DFT results

Calculations on gaseous SiMe(SiH3) (name: methyl(silyl)silicon) with ωB97X-D3(BJ) yield a Si-C distance (center to ligand) of 1.899 Å, a Si-Si distance of 2.375 Å and a C-Si-Si angle (at the central atom) of 93 degrees.
Calculations on Mg on B's site in zinc-blende BP [F-43m] with r²SCAN with HSE06 band edges (remark: this method missed its lab check) yield a transition level above valence band (0/-1) of 0.77 eV and a transition level below conduction band (0/-1) of 1.19 eV.
With scalar-relativistic r²SCAN, we obtain for an isolated neutral Cl–Cl atom pair (head-on approach along the lowest potential curve found, at the stated c.m. energy) (remark: not checked against measurements) a distance of closest approach (at 1000 eV) of 0.4398 Å and a distance of closest approach (at 3000 eV) of 0.2783 Å.
With transition-state theory on r²SCAN+rVV10, we obtain for the reaction Si-H* + SiH3Me → Si-SiH2Me* + H2 (SiH3Me = methylsilane) on Si(100)-2×1:H, with a single H on every dimer atom (10 Pa gas pressure, 1.18 nm² cell) (remark: this method missed its lab check on sticking probabilities; with estimated vibrations) a log10 of the prefactor of the reaction from the adsorbed state in s⁻¹ (250 °C) of 12.4 and a log10 of the rate constant of the reaction from the adsorbed state in s⁻¹ (250 °C) of -10.2.
Calculations on H transfer from adsorbed cyclo[CH(SiH₂)CHCHCHCH] to the Si-terminated PtSi(011) surface (indexed with b < a < c) to form adsorbed cyclo[CH(SiH)CHCHCHCH] with harmonic transition-state theory on r²SCAN+rVV10//rev-vdW-DF2 (remark: the same calculation in rev-vdW-DF2 missed its lab check on barriers; the barrier may be too low, as DFT didn't follow the whole path) yield a log10 of the forward rate constant in s⁻¹ (200 °C) of 5.5, a log10 of the forward rate constant in s⁻¹ (300 °C) of 6.9, a log10 of the forward rate constant in s⁻¹ (400 °C) of 7.8 and a log10 of the backward rate constant in s⁻¹ (300 °C, per site at unit coverages) of 3.8.
With optB88-vdW//rev-vdW-DF2, we obtain for an adlayer of NiCp on Si-terminated NiSi2(111) (1.54 nm² cell) (remark: not checked against measurements; at best metastable in rev-vdW-DF2) a mean formation energy per adsorbate (3.3 per nm², against Ni(s), CH4(g) and H2(g)) of 4.97 eV and a mean formation energy per adsorbate (5.9 per nm², against Ni(s), CH4(g) and H2(g)) of 6.00 eV.
With harmonic transition-state theory on r²SCAN+rVV10//rev-vdW-DF2, we obtain for the reaction CH3C(O)2CHC(C)O* → CH3C(CH)(O)O* + CCO* on Ru(10-11) (remark: the same calculation in rev-vdW-DF2 missed its lab check on barriers) a log10 of the forward rate constant in s⁻¹ (200 °C) of 0.5, a log10 of the forward rate constant in s⁻¹ (300 °C) of 2.9, a log10 of the forward rate constant in s⁻¹ (400 °C) of 4.6 and a log10 of the backward rate constant in s⁻¹ (300 °C, per site at unit coverages) of 0.3.
With r²SCAN+rVV10, we obtain for Co(MeCp)2 adsorbed on bare Cu(111) (non-dissociative adsorption, θ = 1.14 nm⁻²) (remark: this method missed its lab check) an adsorption energy (negative if bound) of -1.29 eV.
Calculations on an O atom (bonded to 2 In and 1 Ga; 3.68 Å from the defect) at an O vacancy (charge +2; the missing O was bonded to 1 In and 2 Ga; nearest metals In at 2.1 Å, Ga at 2.3 Å, Ga at 2.5 Å, Ga at 2.6 Å and Ga at 3.5 Å) in amorphous phase of In-Ga-Zn-O with 2:3:1 cation stoichiometry with LAK on r²SCAN geometries (remark: such values missed their lab check; a learned potential made the glass) yield a quadrupole coupling C_Q of ¹⁷O of 4.52 MHz.
Calculations on an In atom (bonded to 5 O at 2.05 to 2.60 Å) in amorphous In-Ga-O with In:Ga = 2:1 (undefected host, quenched structure no. 2) with HSE06 on r²SCAN geometries (remark: such values missed their lab check, which had only other elements; a learned potential made the glass) yield a quadrupole coupling C_Q of ¹¹⁵In of 193 MHz.
With r²SCAN+rVV10, we obtain for one molecule of H₂S on a pristine free-standing double layer of hexagonal SiO₂ (in its well within the opening) a longest S-H bond length in the molecule of 1.341 Å, a widening of the opening (mean in-plane move of the nearest atoms away from the guest) of 0.05 Å, a largest displacement of an atom of the sheet of 0.14 Å and a net spin moment of 0.00 μB.
With rev-vdW-DF2 on r²SCAN+rVV10 geometries, we obtain for one Ar atom in amorphous SiOₓ with x = 1.75 (modelled as Si40O70) (remark: not checked against measurements; the glass is a bond-switching model) a solution energy at the lowest site (from the free gas, negative if bound, median over 5 cells) of -0.25 eV.
With ωB97M-V//ωB97X-D3(BJ), we obtain for the Co(CO) + F⁺ + 2e⁻ channel in the electron ionization of gas-phase CoF(CO) (remark: not checked against measurements; spin-contaminated) a thermochemical threshold energy at 0 K of 22.96 eV.
With r²SCAN-D4//ωB97X-D3(BJ), we obtain for the gas-phase protolysis WOCl4 + HI → WOCl3I + HCl (remark: the same calculation in ωB97M-V missed its lab check on activation energies) an activation enthalpy at 298 K (from separated reactants, singlet path) of 36.9 kJ/mol.
With rev-vdW-DF2, we obtain for an adlayer of NH2 on Si-terminated IrSi(011) (axes b < a < c) (1.57 nm² cell) (remark: the surface itself rearranges; at best metastable in rev-vdW-DF2) a work function (15.3 per nm²) of 2.58 eV and a mean Bader charge per adsorbate (15.3 per nm²) of -0.60 e.
With r²SCAN ΔSCF on r²SCAN+rVV10 geometries, we obtain for a C atom (bonded to 2 H and 2 C; 3.2 Å above the adsorbate-free surface's top heavy atom) of intact adsorbed butanal on clean (100)-oriented TiN surface (coverage = 0.86/nm2) (remark: its lab check passed, but had no case like this; the hole is probably overscreened in this small cell) a core-level C 1s binding energy (from the Fermi level, calibrated to one measured line) of 285.19 eV.